First-principles data

SBN50 (BaSrNb4O12) (P2/m) by r2SCAN meta-GGA => electron effective mass 0.87 electron masses
Cs2Ge2O3 (R-3m) by GAM => electron effective mass 0.27 electron masses
Cs4Cu4TeSe3 (Cm) by DFT (PBEsol) => electron effective mass 0.33 electron masses
Na2LiI3Br6 (C2/m) by EV93 => electron effective mass 0.45 electron masses
Mg5S3SeTe (Imm2) by DFT (PBEsol) => electron effective mass 0.24 electron masses
Cs2KNaOAt2 (Immm) by r2SCAN+rVV10 => electron effective mass 0.30 electron masses
RbClF2 (R-3m) by r2SCAN meta-GGA => electron effective mass 1.47 electron masses
Mg2LaZnP3 (P6_3/mmc) by WC => electron effective mass 0.42 electron masses
Au2SnS3 (Cc) by vdW-DF3-opt1 (remark: doubtful: the gap is so narrow that the bands may be inverted) => electron effective mass 0.27 electron masses
Cs2BaSrCl6 (P4/m) by DFT (PBEsol) => electron effective mass 0.42 electron masses
Ba3SrAsBiO (Imm2) by r2SCAN meta-GGA => electron effective mass 0.24 electron masses
Li4IrO4 (C2/m) by HSE06 hybrid DFT (remark: not the ground state; doubtful) => electron effective mass 2.06 electron masses